Calculated properties

Q: What does r²SCAN+U give for Sr2La2MgMnO8 (P4/mmm)?
A: The energy of formation is -3.1 eV per atom.

Q: What does DFT-r2SCAN give for MnCo (Cm)?
A: The energy of formation is -0.1 eV per atom.

Q: What does DFT-r2SCAN give for KLiV2O6 (C2/c)?
A: The energy of formation is -2.5 eV per atom.

Task: estimate the DFT-r2SCAN result for GaSnO2F (P4mm).
Answer: energy of formation -2.0 eV per atom